{"compound": "orthorhombic perovskite zinc metagermanate(001) surface", "system": "10.0 Å thin film", "method": "HSE", "valence band maximum below the vacuum level [eV]": 8.1}
{"compound": "AgBaFTe", "space_group": "P4/nmm", "system": "Li replacing Ag (Li_Ag), 1 out of 8", "method": "HSE", "remark": "doubtful: it includes the strain energy of another functional's geometry", "substitutional energy [eV]": -1.5}
{"compound": "SrCaY4O8", "space_group": "F-43m", "method": "MACE-MPA-0 (machine-learned potential)", "shear modulus (VRH average) [GPa]": 42.86, "polycrystalline Young's modulus (Hill) [GPa]": 113.5, "maximum phonon frequency at Γ (simulation cell) [cm-1]": 524.3, "alloy formation enthalpy from the Fd-3m parent compounds SrY2O4 and CaY2O4 [meV/atom]": -2.936, "ν_VRH": 0.324, "polycrystalline longitudinal elastic wave velocity vl [km s⁻¹]": 6.158}
{"compound": "CaS4Sr3", "space_group": "Cmmm", "system": "N replacing S (N_S) (next to 1 Ca and 5 Sr), 1 out of 16", "method": "GGA-PBEsol", "total spin moment ms of the cell [μ_B]": 1}
{"compound": "AgPd4Sn", "system": "(100)-cut slab, ≈8-Å-thick layer, indices in the ordered crystal's lattice basis", "method": "HSE", "calculated bandgap energy [eV]": 0.0}
{"compound": "Ta2RuNiSi2", "space_group": "R3m", "system": "neutral Si-on-Ni antisite, 24-atom cell", "method": "DFT-LDA", "total spin moment ms of the cell [μ_B]": 0.001, "maximum atom-resolved spin moment [μ_B]": 0.000}
{"compound": "AsIn8P3Sb4", "space_group": "Pm", "system": "neutral In-site vacancy (V_In) (site 3 of 8), 32-atom host supercell", "method": "GGA-PBEsol", "calculated energy gap between occupied and unoccupied states [eV]": 0.000}
{"compound": "Au2In", "system": "(101) film, about 9 Å thick, with Bi for the outermost In", "method": "GGA-PBEsol", "electron work function [eV]": 4.0}
{"compound": "Ag5Al3", "space_group": "R3m", "method": "r²SCAN", "V/N [A^3/atom]": 17}
{"compound": "CrAs2", "space_group": "Pnn2", "system": "neutral Cr-on-As antisite, 36-atom cell", "method": "SCAN+rVV10", "total spin moment ms of the cell [μ_B]": 1, "maximum atom-resolved spin moment [μ_B]": 2.906}
{"compound": "Pt8Ge", "space_group": "I4/mmm", "system": "(100) surface, 12.4 Å film", "method": "GGA-PBEsol", "surface energy per unit area [J/m²]": 1.9}
{"compound": "KCrO2", "space_group": "C2/m", "system": "Sn substituting for Cr, 1 in 8", "method": "LDA+U", "remark": "doubtful: the run may have ended in a false, metastable or unconverged electronic or spin state", "total spin moment ms of the cell [μ_B]": 2}